- Cs3NaAu2P2 (space group Pm): HSE06 theoretical minimum direct energy gap 1.35 eV, theoretical electronic band gap Eg with SOC included 1.23 eV, theoretical lowest direct energy gap with spin–orbit effects 1.31 eV
- C12H6N4O2S (space group P-1): r2SCAN+rVV10 theoretical minimum direct energy gap 1.68 eV